Computed values

Within DFT-r2SCAN, tetragonal La2RuRh3Ge4 (space group P-4m2) is found to have a nearest neighbours (Rh–Ge) of 2.44 Å, a nearest neighbours (Ru–Ge) of 2.44 Å and a nearest neighbours (La–Ge) of 3.28 Å.

monoclinic Cs3Sr2PuO6 (space group C2/m) was studied in DFT-r2SCAN, where its nearest neighbours (Pu–O) equals 2.17 Å, its nearest neighbours (Sr–O) equals 2.56 Å and its nearest neighbours (Cs–O) equals 3.00 Å.

Ag2RuO4 (space group Pnma) was studied in DFT-r2SCAN, where its nearest neighbours (Ru–O) equals 1.76 Å and its nearest neighbours (Ag–O) equals 2.34 Å.

Within DFT-r2SCAN, trigonal KNaPaF6 (space group P-3) is found to have a nearest neighbours (Pa–F) of 2.24 Å, a nearest neighbours (Na–F) of 2.26 Å and a nearest neighbours (K–F) of 2.68 Å.

Within r2SCAN+rVV10, Rb2SrCeBr8 (space group P2/m) is found to have a nearest neighbours (Ce–Br) of 2.76 Å, a nearest neighbours (Sr–Br) of 2.93 Å and a nearest neighbours (Rb–Br) of 3.29 Å.

NiPd2Au (space group P4/mmm) was studied in DFT-r2SCAN, where its nearest neighbours (Ni–Au) equals 2.74 Å and its nearest neighbours (Pd–Pd) equals 2.74 Å.

Within DFT-r2SCAN, Y2Ag3Zn (space group Fmmm) is found to have a nearest neighbours (Ag–Zn) of 2.61 Å and a nearest neighbours (Y–Ag) of 3.16 Å.

Within DFT-r2SCAN, Ir7Cu (space group Fm-3m) is found to have a nearest neighbours (Ir–Cu) of 2.70 Å and a nearest neighbours (Ir–Ir) of 2.70 Å.

Within DFT-r2SCAN, Zn7Al3 (space group C2/m) is found to have a nearest neighbours (Zn–Al) of 2.72 Å and a nearest neighbours (Zn–Zn) of 2.74 Å.

rhombohedral CoCm7Cl12 (space group R-3) was studied in r2SCAN+U+rVV10, where its nearest neighbours (Co–Cm) equals 2.62 Å and its nearest neighbours (Cm–Cl) equals 2.75 Å.

tetragonal LaTiAlGe2 (space group I-4m2) was studied in DFT-r2SCAN, where its nearest neighbours (Al–Ge) equals 2.62 Å, its nearest neighbours (Ti–Ge) equals 2.62 Å and its nearest neighbours (La–Ge) equals 3.22 Å.

Within r2SCAN+rVV10, orthorhombic KZr2Te6 (space group Amm2) is found to have a nearest neighbours (Te–Te) of 2.91 Å, a nearest neighbours (Zr–Te) of 2.95 Å and a nearest neighbours (K–Te) of 3.55 Å.

triclinic C24H20CdN10O6 (space group P-1) was studied in r2SCAN+rVV10, where its nearest neighbours (O–H) equals 0.98 Å, its nearest neighbours (C–H) equals 1.08 Å, its nearest neighbours (C–N) equals 1.17 Å, its nearest neighbours (O–N) equals 1.30 Å, its nearest neighbours (C–C) equals 1.37 Å and its nearest neighbours (Cd–N) equals 2.25 Å.

Within r2SCAN+rVV10, orthorhombic Cu3AsTe4 (space group Pmn21) is found to have a nearest neighbours (Cu–Te) of 2.52 Å and a nearest neighbours (As–Te) of 2.65 Å.

Within DFT-r2SCAN, Sc4RuCu3 (space group P4/mmm) is found to have a nearest neighbours (Sc–Ru) of 2.75 Å and a nearest neighbours (Sc–Cu) of 2.80 Å.

cubic KTlCu2F6 (space group Fm-3m) was studied in DFT-r2SCAN, where its nearest neighbours (Cu–F) equals 2.03 Å, its nearest neighbours (K–F) equals 2.86 Å and its nearest neighbours (Tl–F) equals 2.86 Å.

Within r2SCAN+rVV10, orthorhombic CoSCl (space group Pmmn) is found to have a nearest neighbours (Co–S) of 2.21 Å and a nearest neighbours (Co–Cl) of 2.27 Å.

Within DFT-r2SCAN, Cu5AgAu6 (space group Immm) is found to have a nearest neighbours (Cu–Au) of 2.64 Å and a nearest neighbours (Ag–Au) of 2.81 Å.

tetragonal Cs3Pa2O5F2 (space group I4/mmm) was studied in DFT-r2SCAN, where its nearest neighbours (Pa–O) equals 2.22 Å, its nearest neighbours (Pa–F) equals 2.36 Å, its nearest neighbours (Cs–F) equals 3.11 Å and its nearest neighbours (Cs–O) equals 3.13 Å.

hexagonal CaPd2Zn3 (space group P6/mmm) was studied in DFT-r2SCAN, where its nearest neighbours (Pd–Zn) equals 2.61 Å and its nearest neighbours (Ca–Pd) equals 3.08 Å.

Within DFT-r2SCAN, tetragonal ordered Ba0.5Sr0.5La (space group P4mm) is found to have a nearest neighbours (La–La) of 3.69 Å, a nearest neighbours (Ba–Ba) of 3.97 Å and a nearest neighbours (Sr–Sr) of 3.97 Å.

tetragonal TiMnAu4 (space group P4/mmm) was studied in DFT-r2SCAN, where its nearest neighbours (Mn–Au) equals 2.79 Å and its nearest neighbours (Ti–Au) equals 2.80 Å.

Within DFT-r2SCAN, orthorhombic BaMgAg (space group Pnma) is found to have a nearest neighbours (Mg–Ag) of 2.91 Å and a nearest neighbours (Ba–Ag) of 3.42 Å.

Within DFT-r2SCAN, La2MgAl (space group P4/mmm) is found to have a nearest neighbours (La–Al) of 3.29 Å and a nearest neighbours (La–Mg) of 3.47 Å.